GGA-PBEsol predicts that the Li-Sc-Ta-Co compound Li₂ScTaCo₄ (R-3m) (at the lattice parameters of Li₂ScTaRh₄) has a calculated band gap of 0.00 eV.
SevenNet-l3i5 (machine-learned potential) predicts that Sc2CaZrO6 (R3) has an elastic constant C44 of 64.64 GPa, a Poisson's ratio (Hill average) of 0.305, a longitudinal speed of sound in a polycrystal of 7.596 km/s, a transverse speed of sound in a polycrystal of 4.024 km/s and an elastic Debye temperature of 571.2 K.